formula; space group; case; theory; remark; result
CoPS; P21/c; (110) surface, 11.3 Å film; r²SCAN+rVV10; -; IP 4.95 eV
Ca2Pd4SnGe3; C222; Ga_Ge center (4-fold site), 1/9 substitution; r²SCAN+SOC; -; DOS within ~0.4 eV of EF 0.438 states/eV per atom
K2Na2ThO4; C2/m; (001)-oriented surface, t_film = 7.1 Å; r²SCAN+D3(BJ)-ATM; -; electron affinity 0.80 eV
Sr5Ca; P4/mmm; (101)-oriented surface, t_film = 13.2 Å; HSE06; -; calculated energy band gap 0.00 eV
InGaAs2; Pmm2; In_As (q = 0) center (next to 4 Ga), 24-atom supercell, referenced to the pure elements; r2SCAN; -; ΔEf 2.32 eV
Sc2InS4; I41/amd; O substituting for S, 1 in 16; MACE-MPA-0 (machine-learned potential); -; energy of substitution -2.74 eV
ScCu5; P6/mmm; Pd substituting for Cu (6-fold site), 3.33% Pd; HSEsol; -; DOS within ~0.4 eV of EF 0.392 states/eV per atom
Mo5Se9Te; Cm; sheet, 1 layer; MS-PBEl; doubtful; electron affinity 3.89 eV